Simulation summary

DFT (r2SCAN) gives SrPd₃Sn in No. 74 a formation energy of -0.60 eV/atom.

DFT (r2SCAN) predicts that Zn2SiF8 in C2/m has a formation energy of -2.91 eV/atom.

r2SCAN+rVV10 gives C₁₄H₁₃N₃O in No. 4 a formation energy of -0.02 eV/atom.

r2SCAN+U predicts that BaW(PO4)2 in C2/m has a formation energy of -2.69 eV/atom.

DFT (r2SCAN) predicts that Mg3B7O13S in I-4c2 has a formation energy of -2.59 eV/atom.

r2SCAN+rVV10 gives KSrPuBr6 in P-31c a formation energy of -2.08 eV/atom.

DFT (r2SCAN) predicts that RbAu₃Tl₄ in No. 123 has a formation energy of -0.15 eV/atom.

DFT (r2SCAN) gives La2Ag3ZnAl4 in P-4m2 a formation energy of -0.40 eV/atom.